Calculated properties

Q: What does HSE06 on r²SCAN geometries give for a Ga atom (bonded to 4 O at 1.84 to 1.91 Å) in amorphous In-Ga-Zn oxide (In:Ga:Zn = 2:3:1) (defect-free, quenched sample 7) (remark: such values missed their lab check; a learned potential made the glass; the sign means little, as η is near 1)?
A: The nuclear quadrupole coupling constant C_Q of ⁷¹Ga is -18.7 MHz.

Task: estimate the HSE06 on r²SCAN geometries result for a Ga atom (bonded to 4 O; 4.00 Å from the defect) at an O vacancy holding two H (charge 0; as two H on metals; the missing O was bonded to 2 In and 2 Zn; nearest metals Zn at 1.8 Å, In at 2.2 Å, In at 2.4 Å, Zn at 2.6 Å and Ga at 3.3 Å) in amorphous In-Ga-Zn oxide (In:Ga:Zn = 1:1:2) (remark: such values missed their lab check; a learned potential made the glass).
Answer: nuclear quadrupole coupling constant C_Q of ⁷¹Ga 16.1 MHz

Q: What does r2SCAN meta-GGA give for a Ga atom (bonded to 4 O at 1.80 to 1.94 Å) in amorphous In-Ga-Zn-O (In:Ga:Zn = 1:2:1) (sample 6, generated by quenching, no defect introduced) (remark: such values missed their lab check; a learned potential made the glass)?
A: The nuclear quadrupole coupling constant C_Q of ⁷¹Ga is -21.5 MHz and the quadrupolar asymmetry is 0.87.

Q: What does LAK on r²SCAN geometries give for a Ga atom (bonded to 4 O and 1 H; to 4 O without the defect; 1.80 Å from the defect) at an O vacancy with one H 4.0 Å away (charge +1; as H on metal; the missing O was bonded to 1 In and 2 Zn; the metals nearest to the vacant site are Zn at 1.8 Å, In at 2.2 Å, Zn at 2.3 Å, In at 2.8 Å and Ga at 3.1 Å) in InGaZnO4 quenched into the amorphous state at 270 K ps⁻¹ (remark: such values missed their lab check; a learned potential made the glass; includes a lasting rearrangement of the glass)?
A: The nuclear quadrupole coupling constant C_Q of ⁷¹Ga is -21.6 MHz.

Q: What does r2SCAN meta-GGA give for a Ga atom (bonded to 4 O; 3.92 Å from the defect) at an O vacancy (charge +2; the missing O was bonded to 4 In; nearest metals In at 2.2 Å, In at 2.5 Å, In at 2.6 Å, In at 2.7 Å and In at 3.1 Å) in amorphous In-Ga-Zn oxide (In:Ga:Zn = 3:1:1) (remark: such values missed their lab check; a learned potential made the glass)?
A: The nuclear quadrupole coupling constant C_Q of ⁷¹Ga is -12.2 MHz and the quadrupolar asymmetry is 0.12.

Task: estimate the r2SCAN meta-GGA result for a Ga atom (neighbours O at 1.79, 1.86, 1.87 and 1.91 Å; nearest metal Ga at 3.20 Å; 2.1 Å from the defect) at an O vacancy (charge +2; the missing O was bonded to 3 Ga; nearest metals Ga at 1.9 Å, Ga at 2.1 Å, Ga at 2.4 Å, Ga at 3.1 Å and In at 3.3 Å) in amorphous In-Ga mixed oxide with a molar In-to-Ga ratio of 1:2 (remark: such values missed their lab check; a learned potential made the glass).
Answer: nuclear quadrupole coupling constant C_Q of ⁷¹Ga -15.4 MHz and quadrupolar asymmetry 0.31

Q: What does HSE06 on r²SCAN geometries give for a Ga atom (bonded to 5 O; 3.99 Å from the defect) at an O vacancy (charge 0; the missing O was bonded to 3 Ga; nearest metals Ga at 1.6 Å, Ga at 1.8 Å, Ga at 2.1 Å, Ga at 3.1 Å and Ga at 3.3 Å) in amorphous Ga2O3 (remark: such values missed their lab check; a learned potential made the glass)?
A: The nuclear quadrupole coupling constant C_Q of ⁷¹Ga is 30.0 MHz.

Task: estimate the HSE06 on r²SCAN geometries result for a Ga atom (bonded to 4 O; 3.07 Å from the defect) at interstitial H (charge +1; as a hydroxyl; nearest metals Ga at 2.3 Å, Ga at 2.5 Å, Zn at 2.6 Å, Ga at 2.6 Å and Zn at 3.1 Å) in amorphous Ga-Zn mixed oxide with a molar Ga-to-Zn ratio of 5:1 (remark: such values missed their lab check; a learned potential made the glass).
Answer: nuclear quadrupole coupling constant C_Q of ⁷¹Ga -21.0 MHz

Task: estimate the r2SCAN meta-GGA result for a Ga atom (bonded to 5 O; 2.72 Å from the defect) at interstitial H (charge -1; as H on metal; nearest metals In at 1.8 Å, Ga at 2.2 Å, Ga at 2.5 Å, Ga at 2.7 Å and In at 2.8 Å) in amorphous In-Ga-Zn oxide (In:Ga:Zn = 1:4:1) (remark: such values missed their lab check; a learned potential made the glass; usually not the lowest form at this charge; includes a lasting rearrangement of the glass).
Answer: nuclear quadrupole coupling constant C_Q of ⁷¹Ga -8.6 MHz and quadrupolar asymmetry 0.12

Task: estimate the r2SCAN meta-GGA result for a Ga atom (bonded to 4 O; 3.90 Å from the defect) at interstitial H (charge +1; as a hydroxyl; nearest metals In at 2.6 Å, Zn at 2.7 Å, In at 2.7 Å, Ga at 2.7 Å and In at 3.0 Å) in amorphous In-Ga-Zn-O (In:Ga:Zn = 2:1:2) (remark: such values missed their lab check; a learned potential made the glass).
Answer: nuclear quadrupole coupling constant C_Q of ⁷¹Ga 14.6 MHz and quadrupolar asymmetry 0.60

Task: estimate the r2SCAN meta-GGA result for a Ga atom (bonded to 4 O; 2.29 Å from the defect) at interstitial H (charge -1; as H on metal; nearest metals Ga at 1.6 Å, Ga at 2.3 Å, Ga at 2.4 Å, Ga at 2.9 Å and In at 3.2 Å) in amorphous In-Ga mixed oxide with a molar In-to-Ga ratio of 1:5 (remark: such values missed their lab check; a learned potential made the glass; usually not the lowest form at this charge).
Answer: nuclear quadrupole coupling constant C_Q of ⁷¹Ga -18.4 MHz and quadrupolar asymmetry 0.52

Task: estimate the r2SCAN meta-GGA result for a Ga atom (bonded to 5 O; 3.88 Å from the defect) at interstitial H (charge +1; as a hydroxyl; nearest metals Ga at 2.4 Å, Zn at 2.4 Å, Zn at 2.5 Å, Zn at 2.9 Å and Zn at 3.0 Å) in amorphous Ga-Zn mixed oxide with a molar Ga-to-Zn ratio of 1:2 (remark: such values missed their lab check; a learned potential made the glass; includes a lasting rearrangement of the glass).
Answer: nuclear quadrupole coupling constant C_Q of ⁷¹Ga 27.5 MHz and quadrupolar asymmetry 0.47

Q: What does r2SCAN meta-GGA give for a Ga atom (with a share of the trapped electrons; neighbours O at 1.86, 1.88 and 2.00 Å; nearest metal Zn at 2.44 Å; 4.07 Å from the defect) at interstitial H (charge -1; as a hydroxyl; nearest metals Zn at 2.4 Å, In at 2.7 Å, In at 3.1 Å, Ga at 3.1 Å and Ga at 3.2 Å) in amorphous In-Ga-Zn-O (In:Ga:Zn = 4:1:1) (remark: such values missed their lab check; a learned potential made the glass; it may ionize in a larger cell; metals trap two of the electrons, and in HSE06 such forms are almost never as stable as charge +1; includes a lasting rearrangement of the glass)?
A: The nuclear quadrupole coupling constant C_Q of ⁷¹Ga is 21.6 MHz and the quadrupolar asymmetry is 0.34.

Q: What does LAK on r²SCAN geometries give for a Ga atom (bonded to 4 O; 3.64 Å from the defect) at an O vacancy holding one H (charge +1; as H on metal; the missing O was bonded to 1 Ga and 3 Zn; nearest metals Zn at 1.7 Å, Zn at 2.0 Å, Ga at 2.1 Å, Zn at 2.9 Å and Ga at 3.4 Å) in amorphous Ga-Zn mixed oxide with a molar Ga-to-Zn ratio of 1:1 (remark: such values missed their lab check; a learned potential made the glass)?
A: The nuclear quadrupole coupling constant C_Q of ⁷¹Ga is -12.7 MHz.

Q: What does LAK on r²SCAN geometries give for a Ga atom (bonded to 5 O; 2.29 Å from the defect) at an O vacancy (charge +2; the missing O was bonded to 1 In, 2 Ga and 1 Zn; nearest metals In at 2.3 Å, Ga at 2.3 Å, Ga at 2.4 Å, Zn at 2.9 Å and Ga at 3.0 Å) in amorphous In-Ga-Zn-O (In:Ga:Zn = 3:2:1) (remark: such values missed their lab check; a learned potential made the glass; the sign means little, as η is near 1)?
A: The nuclear quadrupole coupling constant C_Q of ⁷¹Ga is -22.6 MHz.

Q: What does LAK on r²SCAN geometries give for a Ga atom (bonded to 4 O; 3.28 Å from the defect) at interstitial H (charge -1; as H on metal; nearest metals Zn at 1.7 Å, Zn at 1.7 Å, Ga at 2.5 Å, Ga at 3.1 Å and Ga at 3.3 Å) in amorphous Ga-Zn oxide (Ga:Zn = 2:1) (remark: such values missed their lab check; a learned potential made the glass; usually not the lowest form at this charge; includes a lasting rearrangement of the glass)?
A: The nuclear quadrupole coupling constant C_Q of ⁷¹Ga is 5.4 MHz.

Task: estimate the r2SCAN meta-GGA result for a Ga atom (bonded to 4 O at 1.81 to 1.88 Å) (the lower in coupling of 2 such) in amorphous In-Ga oxide (In:Ga = 1:1) (defect-free, quenched sample 7) (remark: such values missed their lab check; a learned potential made the glass).
Answer: nuclear quadrupole coupling constant C_Q of ⁷¹Ga 15.5 MHz and quadrupolar asymmetry 0.74

Q: What does HSE06 on r²SCAN geometries give for a Ga atom (bonded to 4 O; 3.96 Å from the defect) at interstitial H (charge -1; as a hydroxyl; nearest metals Zn at 2.5 Å, Zn at 2.5 Å, Zn at 3.3 Å, Zn at 3.4 Å and Zn at 3.6 Å) in amorphous Ga-Zn mixed oxide with a molar Ga-to-Zn ratio of 1:5 (remark: such values missed their lab check; a learned potential made the glass; it may ionize in a larger cell; metals trap two of the electrons, and in HSE06 such forms are almost never as stable as charge +1)?
A: The nuclear quadrupole coupling constant C_Q of ⁷¹Ga is 13.6 MHz.

Q: What does r2SCAN meta-GGA give for a Ga atom (bonded to 4 O; 2.38 Å from the defect) at interstitial H (charge -1; as a hydroxyl; nearest metals Ga at 2.4 Å, In at 2.5 Å, Ga at 2.5 Å, Zn at 2.6 Å and Zn at 2.6 Å) in amorphous In-Ga-Zn oxide (In:Ga:Zn = 5:1:6) (remark: such values missed their lab check; a learned potential made the glass; it may ionize in a larger cell; metals trap two of the electrons, and in HSE06 such forms are almost never as stable as charge +1; includes a lasting rearrangement of the glass)?
A: The nuclear quadrupole coupling constant C_Q of ⁷¹Ga is 15.1 MHz and the quadrupolar asymmetry is 0.62.